1. Si2N2O (Cmc21), S migration by the interstitial mechanism, path: the lowest for long-range travel along one line, charge -2: r²SCAN (remark: not checked against measurements) diffusion barrier at -1.5% volume change under isotropic (hydrostatic) strain 0.989 eV, diffusion barrier at +1.5% volume change under isotropic (hydrostatic) strain 0.972 eV, E$_m$ at +2% biaxial (001) in-plane strain 0.901 eV, diffusion barrier under uniaxial [100] loading, strain +1% 0.974 eV